Within r²SCAN, Pd6As2P (I4/mmm) is found to have an atomic volume of 15.8 Å^3/atom. Within r2SCAN+rVV10, ZnAg2Cl4 (Fd-3m) is found to have an atomic volume of 22.5 Å^3/atom. Within r2SCAN+rVV10, ZrGeO4 (I41/a) is found to have a shear modulus G of 100 GPa and a modulus of elasticity in tension of 262 GPa. Within r²SCAN, PdGe2Te2Se2 (R-3m) is found to have a theoretical band gap E_g of 0.00 eV. Within r2SCAN+rVV10, ZrTeSe (C2/m) is found to have a mass per unit volume of 4.76 g/cm3 and a cohesion energy of 4.96 eV atom⁻¹. a (110)-oriented LiPN2 surface (Pna2_1) was studied in r²SCAN (remark: may be polar), where its surface energy σ equals 2.31 J/m2. Within r²SCAN, ilmenite NaSbO3 (R-3) is found to have a mass per unit volume of 4.94 g/cm3, an E_compound − E_competing phases of -86 meV atom⁻¹ and a cohesion energy of 4.22 eV atom⁻¹. When NaSbO3 (R-3) is measured, the density is 4.95 g/cm³ (brizziite, calculated from X-ray cell). Within r²SCAN, GaAs: GaAs with 2 N and 1 H added, and 2 As and 1 Ga removed, in charge state −2, structure 17218a is found to have a net change in energy since the start of -0.50 eV.